alpha-Al₂O₃, Ta substituting for Al, M_tot = 2 μ_B at q = 0, M_tot = 3 μ_B at q = -1
functional: HISS
remark: such values missed their lab check
Franck–Condon relaxation energy in charge state 0 after a vertical transition from charge state -1: 1.15 eV
Huang–Rhys factor S for relaxation in charge state 0 from the geometry of charge state -1: 14
effective vibrational energy ħΩ of the charge 0 state along the 0/-1 configuration coordinate: 76 meV
Franck–Condon relaxation energy in charge state -1 after a vertical transition from charge state 0: 1.15 eV
Huang–Rhys factor S for relaxation in charge state -1 from the geometry of charge state 0: 14
effective vibrational energy ħΩ of the charge -1 state along the 0/-1 configuration coordinate: 74 meV